* Mg/Sn co-substituted wurtzite GaN with cation-site fractions of 16.7% Mg and 16.7% Sn, stress-free, one quasi-random Ga32Mg8Sn8N48 cell: HSE06 (remark: not checked against measurements) v_L along c at constant D 7.54 km s⁻¹
* wurtzite AlN (P63mc), Cr on Al's site, charge -1, 4 unpaired electrons, no free-carrier scattering, 1e20 defects/cm³, averaged over directions: PBEsol (partly with r2SCAN force constants) + T-matrix and Boltzmann transport (remark: the same calculation in r2SCAN missed its lab check on dopants that give free carriers; leaves out scattering by the defect's spin or reorientation; sensitive to a small gap between the defect's levels) LTC at 300 K with the defect modelled solely by its mass difference ΔM 221 W/(m·K)
* clean wurtzite ZnO(10-10), surface Zn atom (bonded to 3 O, and to F of the adsorbate; level with the adsorbate-free surface's top heavy atom) beside the adsorbed product of the step WF6 → WF5* + F*, coverage 0.75 per nm²: HSE06 ΔSCF on r2SCAN+rVV10 geometries (remark: its lab check passed, but had no case like this; the product may have lower forms) Zn 2p3/2 CLS relative to the substrate component 0.30 eV
* SiH3(NiPr2) adsorbed on bare monoclinic HfO2(001), coverage 0.95 per nm², intact: ωB97M-V//r2SCAN+rVV10 (remark: not checked against measurements; the surface is metastable, as it has a lower form; at best metastable, as a reacted form is lower in r2SCAN+rVV10; a bond of the surface opens) E_ads (negative for stable adsorption) -2.24 eV